DFT results

| Crystal | Space group | System | Method | Remark | Result |
|---|---|---|---|---|---|
| sphalerite-type Al0.75Sc0.25N with 4.17% Mg occupancy of the cation sites and 4.17% O occupancy of the anion sites | - | fully relaxed, single Al34Sc12Mg2N46O2 SQS | DFT (PBEsol) | not checked against measurements | a-axis lattice parameter 4.504 angstrom |
| otherwise H-covered 4H-SiC(11-20) | - | reaction C2H2(g) → C2H2* (addition to dangling bonds; one C atom bonds to the bare site) at a bare Si atom, a neighbouring C bears H, 1.07 nm² cell | r2SCAN+rVV10 | the saddle covers only part of the step; the saddle may be that of another motion | zero point energy correction to the activation barrier from the path's start -0.01 eV; ZPE correction to the apparent activation barrier, measured from the separated reactants 0.00 eV |
| AlCl3 on 1 ML H-capped Ge(111) (one H atop each top Ge) | - | molecularly adsorbed at 0.80 per nm² | r2SCAN+rVV10 | not checked against measurements | ΔE_ads relative to ½ Al2Cl6(g) -0.01 eV |
| gaseous BH(OiPr)⁺ | - | singlet, cation of: hydrido(isopropoxo)boron | ωB97X-D3(BJ) | - | ZPE 3.008 eV |
| Cl/NH-terminated β-Si3N4(0001) (6.0 Cl nm⁻², 6.0 NH nm⁻²) | - | reaction Mo(CO)6 → Mo(CO)5* + CO, 1.50 nm² supercell | HSE06-D3(BJ)//r2SCAN+rVV10 | not checked against measurements | energy change of reaction from isolated reactants to adsorbed products 0.67 eV; reaction energy from the separated reactants to the separated products 0.83 eV; product desorption energy 0.16 eV |
| isolated La⁰–Ta⁰ atom pair | - | energies in the center-of-mass system, classical scattering by the repulsive branch of the lowest state identified | scalar-relativistic r2SCAN | not checked against measurements | momentum transfer cross-section σ_mt at a collision energy of 100 eV 5.55 Å²; momentum transfer cross-section σ_mt at a collision energy of 300 eV 3.68 Å²; momentum transfer cross-section σ_mt at a collision energy of 1000 eV 2.14 Å²; momentum transfer cross-section σ_mt at a collision energy of 3000 eV 1.21 Å² |
| [Ge(C2H4NO2)(OH)3] in water | - | trigonal bipyramidal, singlet, ligand bound by 1 O on N and 1 carbonyl O, protonated at amide N; ligand, in any protonation state: acetohydroxamate | ωB97M-V/SMD//B3LYP-D4 with no outer waters | - | HOMO energy -9.770 eV; energy of the lowest unoccupied molecular orbital (which may be diffuse) 0.633 eV; continuum solvation energy -109.1 kJ mol⁻¹; dipole moment 12.85 D |
| SiC(CH3)(NCH3)2 on Ir(111) | - | - | optB88-vdW//rev-vdW-DF2 | the same calculation in rev-vdW-DF2 missed its lab check | formation energy referenced to gas-phase CH4, NH3, SiH4 and H2 3.92 eV |
| an isolated pair of neutral Ti and Ga atoms | - | lowest electronic state found, relative to the separate atoms | scalar-relativistic MP2 | not checked against measurements | interaction energy at a separation of 2 Å 0.772 eV; interaction energy at a separation of 2.2 Å -0.165 eV |
| Al2O3(0001) (α phase, clean surface) | - | N atom (in C3H8N; bonded to 2 C, and to Al of the surface) of the adsorbed product of the step Hf(NEtMe)4 → Hf(NEtMe)3* + NEtMe*, coverage = 0.73/nm2 | r2SCAN ΔSCF on r2SCAN+rVV10 geometries | not checked against measurements; the product may have lower forms | change in N 1s binding energy from its value for N bonded to 2 C and one Hf in tetrakis(ethylmethylamido)hafnium(IV) vapour -1.35 eV; N 1s initial-state shift vs. N bonded to 2 C and Hf in TEMAHf vapor -1.08 eV; N 1s final-state shift vs. N bonded to 2 C and Hf in TEMAHf vapor -0.27 eV |
| gas-phase dissociative ionization e⁻ + Ta(NtBu)H3 → TaH3 + NtBu⁺ (rearranged) + 2 e⁻ | - | - | r2SCAN-D4//ωB97X-D3(BJ) | not checked against measurements | 0 K thermochemical threshold energy 12.39 eV |
| low-density amorphous structure of InGaZnO4 at 5.24 grams per cubic centimetre | - | O atom (bonded to 1 In, 2 Ga and 1 Zn; 3.48 Å from the defect) at an O vacancy holding one H (charge +1; as H on metal; the missing O was bonded to 2 In and 1 Ga; nearest metals In at 2.0 Å, Ga at 2.0 Å, In at 2.1 Å, Ga at 3.0 Å and In at 3.5 Å) | HSE06 on r2SCAN geometries | such values missed their lab check; a learned potential made the glass | ¹⁷O quadrupole coupling C_Q (eQV_zz/h) 2.74 MHz |
| interstitial H near the interface of amorphous Al2O3 on amorphous InGaZn4O7 | - | 2.2 Å into the amorphous InGaZn4O7 from interface 1, bonded to 1 O at charge +1, bonded to 2 Ga at charge -1 | r2SCAN meta-GGA | one site in one model; the same calculation in HSE06 missed its lab check | effective correlation energy U (negative for negative-U behavior), charge state 0 -3.37 eV |
| Y2Si2O7 in the amorphous state | - | reaction Si-O + H2O → Si-OH + H-O of one molecule with one Si-O bond, at one 1.64 Å bond picked as typical, with the attacked Si bonded to 4 O, and the leaving O to 1 Si and 2 Y at angles of 97° and 124° to the bond, in the product | r2SCAN+rVV10 | a learned potential made the glass; other bonds change too | internuclear distance r between the attacked silicon and the leaving oxygen 3.47 angstrom; distance between the attacked Si and the O of the molecule 1.80 angstrom; distance between the attacking molecule's oxygen and the transferring hydrogen 2.78 angstrom; distance d(O–H) between the leaving and transferred atoms 1.02 angstrom |
| Si0.5Ge0.5(100), with OH on each dimer's Si and H on its Ge, on alternate sides of the row, after replacing 0.8 OH per nm² by Cl | - | 1.23 nm² surface cell | r2SCAN+rVV10 | one random arrangement of the alloy | average Bader charge, before surface modification, on surface Ge atoms that receive 1 added Cl 0.11 e; post-modification mean Bader charge of surface Ge bound to 1 added Cl 0.19 e; mean length of the intact back bonds to Ge, Si before the modification (surface Ge bonded to 1 Cl of the added atoms) 2.436 Å; mean length of the intact back bonds to Ge, Si after the modification (surface Ge bonded to 1 Cl of the added atoms) 2.436 Å |
| the reaction CH3CH(CH3)NC(CH3)NC(CH2)CH2* + O* → CH3C(CH3)NC(CH3)NC(CH2)CH2* + OH* on Cu(111) | - | - | rev-vdW-DF2 | - | C-H separation at the saddle point for the dissociating bond 1.42 angstrom; d_TS(H-O), forming bond 1.15 angstrom; imaginary frequency of the transition state (magnitude, rigid slab) 1024 cm⁻¹; net charge on the adsorbate at the saddle point (Bader partitioning) -1.31 e; ΔZPE‡ (forward) -0.16 eV |
| amorphous In-Ga-Zn-O (In:Ga:Zn = 3:1:1) | - | O atom (bonded to 3 In and 1 Zn; 3.60 Å from the defect) at interstitial H (charge +1; as a hydroxyl; nearest metals In at 2.6 Å, In at 2.7 Å, Zn at 2.9 Å, In at 2.9 Å and In at 3.1 Å) | LAK on r2SCAN geometries | such values missed their lab check; a learned potential made the glass; the sign means little, as η is near 1 | ¹⁷O quadrupole coupling C_Q (eQV_zz/h) 0.94 MHz |
| HfO2/SiO2 on Si0.75Ge0.25(001) pseudomorphically strained to Si | - | O atom (bonded to 1 Si at 1.61 Å and 1 Hf at 2.01 Å with an angle of 141°; 0.1 Å into the amorphous SiO2 from the SiO2/HfO2 interface nearest the channel's lower face) in a stack | PBEsol ΔSCF on HSE06 geometries | atoms' shifts narrowly missed their lab check; one small model of the interface; the alloy is an ordered stand-in | O 1s BE shift (vs. mean line inside the a-SiO2 on top of the channel) -1.31 eV; O 1s core-level shift in the initial-state approximation, relative to the average for atoms inside the amorphous SiO2 covering the top face of the channel -0.68 eV; total minus initial-state O 1s core-level shift, both relative to the mean line inside the amorphous SiO2 on the channel's upper face -0.63 eV |
| aqueous [Cu(SO4)(H2O)5] | - | octahedral, doublet, ligand bound by 1 sulfuryl O; ligand, in any protonation state: sulfate | ωB97M-V/SMD//B3LYP-D4 with 12 explicit outer waters | - | total intrinsic atomic orbital (IAO) charge on the outer waters 0.20 e |
| amorphous GaZnO_x (Ga/Zn = 1/5) | - | Zn atom (bonded to 3 O at 1.86 to 1.92 Å), defect-free quenched configuration #1 | r2SCAN meta-GGA | such values missed their lab check; a learned potential made the glass | zinc-67 quadrupolar coupling C_Q 54.9 MHz; EFG asymmetry parameter η 0.29 |
| amorphous InZnO_x (In/Zn = 1/5) | - | Zn atom (bonded to 4 O; 3.16 Å from the defect) at an O vacancy (charge +2; the missing O was bonded to 2 In and 2 Zn; nearest metals In at 1.8 Å, Zn at 2.2 Å, Zn at 2.5 Å, In at 2.9 Å and Zn at 3.2 Å) | r2SCAN meta-GGA | not checked against measurements; a learned potential made the glass; without the cell's charged background, about 0.2 eV higher per unit of positive charge; with the core hole its sign may differ | initial-state Zn 1s core-level binding energy shift relative to the Zn average in the defect-free film -0.41 eV; initial-state Zn 1s core-level binding energy shift relative to the same atom in the defect-free structure 0.02 eV |
| NH* → H* + N* on Al/Ir-terminated IrAl(110) | - | - | optB88-vdW//rev-vdW-DF2 | not checked against measurements | reaction energy for separately adsorbed reactants and products 0.41 eV |
| N dangling bond (backed by three Ga) with O in place of the N near the interface of SiO2 on the polar faces of Al0.25Ga0.75N | - | N-face Al0.25Ga0.75N(000-1)/SiO2, interface no. 2, 1.1 Å on the Al0.25Ga0.75N side | r2SCAN meta-GGA | one site in one model; shallow levels aren't counted | lowest-energy charge state over the entire Al0.25Ga0.75N bandgap 0.00 e |
| cyclo[C(C(CH3)2)CHCHC(CH3)CHCH]* + O* → cyclo[C(C(CH2)(CH3))CHCHC(CH3)CHCH]* + OH* on Ru(0001) | - | - | optB88-vdW//rev-vdW-DF2 | the same calculation in rev-vdW-DF2 missed its lab check | barrier height from the separately adsorbed reactants 1.57 eV |
| amorphous In-Ga-Zn-O (In:Ga:Zn = 1:3:2) | - | O atom (bonded to 1 In, 1 Ga and 1 Zn; 3.29 Å from the defect) at an O vacancy holding one H (charge +1; as H on metal; the missing O was bonded to 1 In and 2 Ga; nearest metals Ga at 1.9 Å, Ga at 1.9 Å, In at 2.7 Å, Zn at 3.4 Å and In at 3.5 Å) | HSE06 on r2SCAN geometries | such values missed their lab check; a learned potential made the glass | ¹⁷O quadrupole coupling C_Q (eQV_zz/h) -3.10 MHz |
| SiO2/Si(001) (model 2) | - | Si atom (bonded to 1 O at 1.65 Å and 3 Si at 2.33 to 2.50 Å; 2.5 Å from the defect's centre; 2.4 Å into the Si from the interface) at interstitial H (charge -1; at the interface) in a stack | r2SCAN ΔSCF on HSE06 geometries | atoms' shifts narrowly missed their lab check; one small model of the interface; the frozen core made Si's shifts 12% too large in test molecules | Si 2p core-level shift relative to the mean binding energy inside defect-free Si -0.21 eV |
| the gas-phase dissociation SiH3(CF3)⁺ → SiH2(CF3)⁺ (rearranged) + H | - | - | ωB97M-V//ωB97X-D3(BJ) | not checked against measurements; the ion is at best metastable | E_diss at 0 K -0.25 eV |
| 3R-molybdenum disulphide | #160 | S-site P (PS), Wyckoff 3a site, 3-fold coordinated by Mo, mean neighbour distance 2.40 Å | DD-RSH-CAM | may be too deep; this method missed its lab check | acceptor ionization energy (0/-) 0.14 eV; (0/-) defect level below the bottom of the conduction band 1.24 eV |
| gaseous TaCl(OH)⁻ | - | triplet, anion of: chloro(hydroxo)tantalum | ωB97X-D3(BJ) | a ground state's spin is unsure | Hirshfeld charge q(Ta) -0.39 e; Hirshfeld charge q(Cl) -0.37 e; Hirshfeld (stockholder) charge of coordinated OH -0.25 e; Hirshfeld spin on Ta 1.99; Hirshfeld spin on Cl 0.01; Hirshfeld spin population of the OH ligand 0.00 |
| rutile TiO2 | - | (110) film at 0% biaxial strain, space group I212121, the ideal rutile cell's axes a ≤ b | DFT (PBEsol) | the same calculation in r2SCAN+rVV10 missed its lab check; its symmetry isn't settled; r2SCAN+rVV10 missed a lab check of how strain shifts anatase's soft mode; undoped rutile TiO2 comes out much too soft | soft-mode frequency along the a axis 104 cm⁻¹; b-axis soft-mode frequency 104 cm⁻¹; soft-mode wavenumber along c 73 cm⁻¹; fraction of the a-axis ionic permittivity due to the soft mode 0.49; Δε_soft/ε_ion along b 0.49; relative weight of the soft mode in the phonon part of the permittivity (E ∥ c) 0.97 |
| amorphous Ta2O5 surface bearing 4.7 OH groups per nm² | - | reaction O-H* + Ru(tmm)(CO)3 → O-Ru(CO)3(tmm·H)* (Ru(tmm)(CO)3 = tricarbonyl(trimethylenemethane)ruthenium) at a full inhibitor layer of acetylacetone (enol) (bound by Hacac + OH* → C5H7O2* + H2O; 3.1 per nm²), 10 Pa gas pressure, 1.27 nm² cell | transition-state theory on HSE06-D3(BJ)//r2SCAN+rVV10 | not checked against measurements; one patch of a glass that a learned potential made; the slab has a lower form; with estimated vibrations | Arrhenius E_a of the reaction from the adsorbed state at 250 °C 1.85 eV; log10 of the forward rate constant from the adsorbed state (s⁻¹) at 250 °C -4.8; log10(k_−1/s⁻¹) for the reverse step at 250 °C 3.8; log10(r_fwd / s⁻¹) per site at 250 °C, reverse reaction neglected -12.2 |
| Al3Zr | I4/mmm | off-center O on Al's site, the 4c Al site, D023 structure | r2SCAN meta-GGA | not checked against measurements | formation energy above that of the most favorable O site, at the Al-rich extreme where the formation energy of a native defect falls to zero 2.89 eV; formation energy above that of the most favorable O site, at the Zr-rich extreme where the formation energy of a native defect falls to zero 1.17 eV; relative formation energy of O (most stable site = 0) at chemical potentials midway between the two limits 1.64 eV |